Simulation summary

compound	symmetry	case	theory	remark	ΔE$_{sub}$ [eV]
Ga6AlP2As5	Cm	Zn substituting for Ga (site 6 of 6), 1 in 12	LDA	doubtful: it includes the strain energy of another functional's geometry	0.83
RhPd$_{3}$Te$_{6}$	No. 146	Br substituting for Te (site 2 of 2), 1 in 18	PBEsol	-	-0.06